Computed values

TiMn2Fe5 (I4/mmm) | LDA (remark: doubtful) | magnetocrystalline anisotropy energy (MAE, easy axis positive) 0.025 meV atom⁻¹ | uniaxial magnetocrystalline anisotropy constant Ku (positive for easy axis) 0.392 MJ/m³ | orbital magnetic moment of the most magnetic element 0.030 μ_B
CaCoSb2 (P4/nmm, #129), external pressure of 4 GPa | PBEsol (remark: doubtful: the k-mesh, or the interpolation on it, may be too coarse) | magnetocrystalline anisotropy energy (MAE, easy axis positive) 0.008 meV atom⁻¹ | uniaxial magnetocrystalline anisotropy constant Ku (positive for easy axis) 0.061 MJ/m³
Pt4NiHg (P4/mmm, #123) | LDA (remark: doubtful: differences from other cells or methods may come from unequal k-meshes, smearings or other settings) | magnetocrystalline anisotropy energy (MAE, easy axis positive) -0.059 meV atom⁻¹ | uniaxial magnetocrystalline anisotropy constant Ku (positive for easy axis) -0.648 MJ/m³
Ni3Pt (P63/mmc) | PBEsol (remark: doubtful) | magnetocrystalline anisotropy energy (MAE, easy axis positive) -0.131 meV atom⁻¹ | uniaxial magnetocrystalline anisotropy constant Ku (positive for easy axis) -1.804 MJ/m³
Fe2WCSn (P4/mmm, #123), ε_biax = +1% in the (001) plane | LDA (remark: doubtful) | magnetocrystalline anisotropy energy (MAE, easy axis positive) 0.065 meV atom⁻¹ | uniaxial magnetocrystalline anisotropy constant Ku (positive for easy axis) 0.836 MJ/m³
MnPb2 (I4/mcm, #140) | PBEsol (remark: not the ground state; doubtful) | magnetocrystalline anisotropy energy (MAE, easy axis positive) 0.714 meV atom⁻¹ | uniaxial magnetocrystalline anisotropy constant Ku (positive for easy axis) 5.109 MJ/m³
Cu2RhCo4Ni (P4/mmm, #123), fixed Ir2RhCo4Ni cell | PBEsol (remark: doubtful) | magnetocrystalline anisotropy energy (MAE, easy axis positive) -0.031 meV atom⁻¹ | uniaxial magnetocrystalline anisotropy constant Ku (positive for easy axis) -0.421 MJ/m³
IrMn (P4/mmm), +1% biaxial strain in the (001) plane | PBEsol (remark: doubtful) | magnetocrystalline anisotropy energy (MAE, easy axis positive) 0.363 meV atom⁻¹ | uniaxial magnetocrystalline anisotropy constant Ku (positive for easy axis) 4.536 MJ/m³
RuFeCo4 (Pmmm, #47) | PBEsol (remark: doubtful) | magnetocrystalline anisotropy energy (MAE, easy axis positive) 0.038 meV atom⁻¹ | uniaxial magnetocrystalline anisotropy constant Ku (positive for easy axis) 0.551 MJ/m³
MoCu3Co2 (P-6m2), on the lattice of MoRu3Co2 | PBEsol (remark: doubtful) | magnetocrystalline anisotropy energy (MAE, easy axis positive) -0.088 meV atom⁻¹ | uniaxial magnetocrystalline anisotropy constant Ku (positive for easy axis) -1.109 MJ/m³ | orbital magnetic moment of the most magnetic element 0.097 μ_B
MnFe3Co3Pt (P4mm, #99), ε_biax = -2% in the (001) plane | PBEsol (remark: not the ground state; doubtful) | magnetocrystalline anisotropy energy (MAE, easy axis positive) 0.553 meV atom⁻¹ | uniaxial magnetocrystalline anisotropy constant Ku (positive for easy axis) 7.775 MJ/m³
CoAg (P4/nmm, #129), fixed CoPt cell | PBEsol (remark: doubtful) | magnetocrystalline anisotropy energy (MAE, easy axis positive) -0.106 meV atom⁻¹
MnPtPdNi5 (P4/mmm, #123) | PBEsol (remark: doubtful) | magnetocrystalline anisotropy energy (MAE, easy axis positive) -0.064 meV atom⁻¹ | uniaxial magnetocrystalline anisotropy constant Ku (positive for easy axis) -0.871 MJ/m³
VCrPt6 (P4/mmm, #123) | LDA (remark: doubtful) | magnetocrystalline anisotropy energy (MAE, easy axis positive) -0.015 meV atom⁻¹
Al2Co5Ni (I4/mmm, #139) | PBEsol (remark: doubtful) | magnetocrystalline anisotropy energy (MAE, easy axis positive) -0.055 meV atom⁻¹ | uniaxial magnetocrystalline anisotropy constant Ku (positive for easy axis) -0.798 MJ/m³
FeCu2Au (R-3m), on the lattice of FePd2Au | PBEsol (remark: doubtful: the k-mesh, or the interpolation on it, may be too coarse) | magnetocrystalline anisotropy energy (MAE, easy axis positive) 0.024 meV atom⁻¹ | uniaxial magnetocrystalline anisotropy constant Ku (positive for easy axis) 0.269 MJ/m³